First-principles data

| Formula | System | Method | Shortest Ni-Ni distance within the cluster [Å] | Shortest distance to a surface O atom [Å] | Net Bader charge on the cluster [e] | Net Hirshfeld spin moment on the cluster [μB] | Adhesion energy against the free cluster frozen in this shape (positive if bound) [eV] |
|---|---|---|---|---|---|---|---|
| cluster of 5 Ni atoms on pristine, unpassivated wurtzite ZnO(10-10) | most stable horizontal arrangement | r²SCAN+rVV10 | 2.25 | 1.87 | 0.81 | 0.3 | 7.93 |